Co-Fe compound CoFe (space group Pm-3m, No. 221), rhodium-for-iron substitution, sublattice concentration 1/16
functional: PBEsol
lattice constant a: 2.805 Å
mean distance from the doped site to its 8 nearest neighbours: 2.509 Å
change in volume per atom: 0.829 %